- orthorhombic Bi₄O₄TeSe (Cmmm): rev-vdW-DF2 (remark: doubtful: it includes the strain energy of another functional's geometry) mixing energy relative to Bi₂O₂Se and Bi₂O₂Te in the I4/mmm structure 8.137 meV per atom